Calculated properties

WC predicts that As2Ni8Sn [P-1] has a density of states within about 0.4 eV of the Fermi level of 0.765 states/eV per atom.
r²SCAN predicts that the (110) LiTl surface [Pm-3m] (16.9 Å thick film) has a density of states within about 0.2 eV of the Fermi level of 0.324 states/eV per atom.
r2SCAN+rVV10 gives a neutral Pt vacancy (next to 6 Ag and 6 Pt) in Ag5Pt7 [C2/m] (supercell size: 36 atoms) a density of states within about 0.4 eV of the Fermi level of 0.641 states/eV per atom.
r2SCAN+rVV10 gives Cu2Ru3TaTi4 [R3m] a theoretical band gap of 0.00 eV.
DFT-LDA gives AlN8Sc7 [Pmmm] a theoretical gap between filled and empty levels of 0.019 eV.
AM05 gives B2Nb3 [P4/mbm] a density of states within about 0.4 eV of the Fermi level of 0.313 states/eV per atom.
PBEsol+D3(BJ) predicts that SrSnF6 [Fm-3m] (remark: doubtful) has a hole mass (harmonic mean over directions) of 5.774 m_e.
HSE predicts that the (10-10) surface of InSbTe2 [R-3m] (5.1 Å film) (remark: doubtful) has a work function of 4.44 eV.
GGA-PBEsol gives Ni3P4PdZr3 [Pm] a density of states within about 0.4 eV of the Fermi level of 0.367 states/eV per atom.
HSE gives As3BGaIn [P1] a theoretical widest gap near the Fermi level of 0.622 eV and a theoretical gap between filled and empty levels of 0.622 eV.
WC gives the (110) surface of Y2ZnIn [Fm-3m] (12.8 Å film) (remark: doubtful) a density of states within about 0.2 eV of the Fermi level of 1.029 states/eV per atom.
r²SCAN gives the (100) FeIr3Ru surface [C2/m] (9.7 Å thick film) (remark: doubtful) a theoretical band gap of 0.00 eV.
PET-OMat-S (machine-learned potential) predicts that a neutral Mn vacancy (site 2 of 5) in Mn3Ta [P3m1] (36-site supercell, μ_Ta at the Ta-rich limit) (remark: not the ground state) has a defect formation energy of 2.20 eV.
r²SCAN gives Cl4Cs2I2Nb [I4/mmm] an energy of formation of -1.72 eV per atom.
DFT-LDA gives the (010) Ba3F3N surface [P21/m] (4.0 Å thick film) (remark: doubtful) a theoretical band gap of 1.70 eV.
HSE gives Se on the N site (site 3 of 7) in Al3N7Sc4 [R3m] (14.3% Se doping) a theoretical gap between filled and empty levels of 0.000 eV.